DFT results

crystal, space group, system, functional, remark, result
PtRh2Zr5, No. 69, "neutral Pt antisite on the Zr site (Pt(Zr)) (15-fold site), 32 atoms/cell", PBEsol, -, density of states within about 0.4 eV of the Fermi energy 1.033 states/eV per atom
Ni2NpGe2, No. 139, "(100) surface plane, film thickness 4.0 Å", SOGGA, not the ground state, density of states within about 0.2 eV of the Fermi energy 1.830 states/eV per atom; DOS spin polarization near EF 58.97 %; max. atomic spin moment ms 3.779 μ_B
SrGa5, P6/mmm, -, PET-OMat-S (machine-learned potential), -, formation energy from the elements -0.25 eV/atom
GaY6As2, No. 189, "(10-10) surface plane, film thickness 20.3 Å", PBEsol, -, specific surface energy 0.83 J m⁻²
Pt2YCa, No. 225, "(110) surface plane, film thickness 7.3 Å", r2SCAN, -, density of states within about 0.2 eV of the Fermi energy 0.500 states/eV per atom
TaNbNi2Si4, P4mm, -, HSE03, -, magnetic moment 0.16 μB/atom
Al2GaIn2As5, No. 5, -, SevenNet-0 (machine-learned potential), -, formation energy from the elements -0.36 eV/atom
AgTi3S6, No. 148, "(11-20) surface plane, film thickness 11.7 Å", HSE06, -, calculated VBM–CBM gap 0.00 eV
Bi2Al2Pt4Zr3Hf, No. 5, -, r2SCAN, -, average distance d_avg from Zr to the 10 nearest atoms 3.009 angstrom; average distance d_avg from Hf to the 10 nearest atoms 2.999 angstrom
Ca6O5F, No. 12, "(010) surface plane, film thickness 5.1 Å", HISS, doubtful: it includes the strain energy of another functional's geometry, specific surface energy 1.57 J m⁻²
Li2RbF3, No. 71, "(100) surface plane, film thickness 3.8 Å", HSE06, -, ionization energy 8.31 eV
GaMnMg14, No. 187, -, PBEsol+DMFT, -, largest long-lived d-shell local moment in the paramagnetic state 3.481 μ_B; maximum equal-time d-shell moment 3.583 μ_B
Al4CuCo3, No. 123, "neutral Cu antisite on the Al site (Cu(Al)) (8-fold site), 32-atom supercell, referenced to the pure elements", LAK, doubtful: it includes the strain energy of another functional's geometry, E_form 1.79 eV
PdYGe2, No. 11, "(110) surface plane, film thickness 8.6 Å", PBEsol, -, specific surface energy 1.05 J m⁻²
Ta3B4, No. 71, "S-on-B substitution (S(B)) (3-fold site), 1 out of 20", PBEsol, -, substitution energy E_sub 4.98 eV
Cu2MgBa, No. 166, "(11-20) surface plane, film thickness 6.8 Å", HSE12s, doubtful: it includes the strain energy of another functional's geometry, specific surface energy 0.63 J m⁻²
Cu2YbLiP2, No. 164, "(10-10) surface plane, film thickness 6.8 Å", r2SCAN, doubtful, work function Φ 4.85 eV
InSiTe3, No. 162, "Rh-on-Te substitution (Rh(Te)), 1 out of 18", HSE06+D3(BJ), doubtful: it includes the strain energy of another functional's geometry, substitution energy E_sub 1.53 eV
NbTa5As3P3, No. 156, "neutral vacant As site (Vac(As)) (site 2 of 3), 36-atom supercell, referenced to the pure elements", MACE-MPA-0 (machine-learned potential), -, E_form 3.06 eV
Ta9As2Te16, No. 1, far configuration, HISS, doubtful: it includes the strain energy of another functional's geometry, pair association energy (negative favors association) 0.205 eV
TaYN2O, No. 26, "neutral vacant N site (Vac(N)) (site 1 of 2), 40-atom supercell, referenced to the pure elements", r2SCAN, -, E_form 3.65 eV
MnHf2Ba3O9, No. 164, -, PET-OMat-S (machine-learned potential), -, mean atomic volume 13.9 Å³ per atom
Cu8AgPt3, No. 12, -, PBEsol, -, mean atomic volume 12.8 Å³ per atom
ZnY3, No. 123, "Cd-on-Zn substitution (Cd(Zn)), 1 out of 8", optPBE-vdW, -, density of states within about 0.4 eV of the Fermi energy 1.333 states/eV per atom
Mg2CdHgSe4, P3m1, "(11-20) surface, 6.4 Å film", HSE06, -, ionization energy 6.31 eV
Al3Cu3Ir2, No. 156, "(11-20) surface plane, film thickness 6.2 Å", r2SCAN, -, specific surface energy 1.69 J m⁻²
L12 Pt3Cr, No. 221, "Pd-on-Cr substitution (Pd(Cr)), 25% Pd doping", PBEsol, -, density of states within about 0.4 eV of the Fermi energy 1.194 states/eV per atom; DOS spin polarization near EF 40.76 %; net spin magnetization integrated over the cell 6.226 μ_B; max. atomic spin moment ms 2.460 μ_B
NiIr9Ru2, No. 123, "neutral Ni antisite on the Ru site (Ni(Ru)), 48 atoms/cell", MS-PBEl, -, density of states within about 0.4 eV of the Fermi energy 1.009 states/eV per atom
VRu, -, "(110) film, about 13 Å thick, with Co for the outermost Ru", PBEsol, -, work function Φ 4.35 eV
W2TaTi, No. 216, "(110) surface plane, film thickness 6.7 Å", r2SCAN, -, mean nearest-neighbor separation 2.700 angstrom; film thickness (nucleus to nucleus) 4.603 angstrom; smallest interatomic separation 2.658 angstrom
SnGe3Si, No. 8, -, r²SCAN+D3(BJ)-ATM, -, calculated maximum bandgap in the neighbourhood of the Fermi energy 0.358 eV; calculated energy separation between the highest filled and lowest empty states 0.358 eV
MnWTa2, No. 123, "(110) surface plane, film thickness 6.6 Å", PBEsol, -, mean nearest-neighbor separation 2.636 angstrom; film thickness (nucleus to nucleus) 4.403 angstrom; smallest interatomic separation 2.550 angstrom